α-quartz SiO2 (space group P3221), F on O's site next to P on Si's site, in its lowest form at each charge
functional: HSE
remark: energies and stresses disagree on it; not checked against measurements
relaxation volume (charge -2, Fermi level at the valence band top): 3.5 Å³
relaxation volume (charge -2, Fermi level at the conduction band bottom): -30.1 Å³

zirconium (space group P6₃/mmc, no. 194), Si impurity
functional: r²SCAN
remark: this method missed its lab check
equilibrium activation energy of diffusion as an interstitial, from its most stable site: 1.79 eV

O-precovered Mo(110) (θ = 0.5 ML, threefold hollows, 2×1 structure), reaction Ru(dmbd)(CO)3 → Ru(dmbd)(CO)2* + CO* (Ru(dmbd)(CO)3 = tricarbonyl(2,3-dimethylbutadiene)ruthenium), 1.12 nm² supercell, gas pressure 10 Pa
functional: transition-state theory on r2SCAN+rVV10
remark: this method missed its lab check on sticking probabilities; the product is barely a minimum
log10 of the reverse rate constant in s⁻¹ (250 °C): 12.4

a-InGaZnO₄ obtained at a quenching rate of 3 K ps⁻¹, O atom (of a hydroxyl; neighbours In at 2.19 Å (which has 5 O), In at 2.19 Å (6 O), In at 2.30 Å (5 O); H at 0.974 Å; 0.97 Å from the defect) at an O vacancy holding two H (charge +2; as one H on metal and a hydroxyl; the missing O was bonded to 2 In and 1 Zn; nearest metals In at 2.1 Å, Zn at 2.1 Å, In at 2.2 Å, Ga at 2.9 Å and Zn at 3.4 Å)
functional: LAK on r2SCAN geometries
remark: such values missed their lab check; a learned potential made the glass
quadrupole coupling C_Q of ¹⁷O: -6.15 MHz
field-gradient asymmetry η: 0.17

free-standing (101) slab of polar orthorhombic (Pca21) Hf₀.₅Zr₀.₅O₂ with 8 cation layers, c-axis polarization, Hf and Zr occupying alternate planes, 1×2 lateral cell, adsorbed OH⁻ on the positive face and H⁺ on the negative face, each at a coverage of 3 per 74 Å²
functional: one-shot HSE06 on r2SCAN+rVV10 orbitals and geometries
remark: this method missed its lab check; sensitive to the arrangement of H; the k-mesh can miss a band edge
ionisation energy (from the bulk band edge, polarization's positive face): 7.19 eV
ionisation energy (from the bulk band edge, polarization's negative face): 6.18 eV

gas-phase dissociative electron attachment e⁻ + Hacac → CH3C(CH)OH + CH3CO⁻, parent molecule: acetylacetone (enol)
functional: PBE0-D3(BJ)//ωB97X-D3(BJ)
remark: not checked against measurements
thermochemical threshold energy at 0 K: 4.49 eV

water attack on SiH₂(OSiH₃)–OSiH₃ (molecular model of hydridosilsesquioxane) in the aqueous phase with cleavage of the Si–O bond, +3 explicit H2O, pure H2O, associative
functional: ωB97M-V/SMD//B3LYP-D4
remark: this method missed its lab check
electronic energy of the reactant complex relative to the separated reactants: -21.1 kJ/mol
electronic energy of the first intermediate relative to the separated reactants (adduct): -10.6 kJ/mol
electronic energy of the second transition state relative to the separated reactants (H transfer): 30.3 kJ/mol
electronic energy of the second intermediate relative to the separated reactants (adduct): 22.6 kJ/mol
electronic energy of the third transition state relative to the separated reactants (Si-O breaks and H transfer): 22.6 kJ/mol
electronic energy of the product complex relative to the separated reactants: -20.0 kJ/mol

decomposition of surface-bound SiCl₂N(CH₃)₂ to surface-bound N(CH₃)₂ and SiCl₂ on silicon-terminated NbSi₂(10-12)
functional: rev-vdW-DF2
remark: not checked against measurements
reaction energy (each species adsorbed separately): 0.18 eV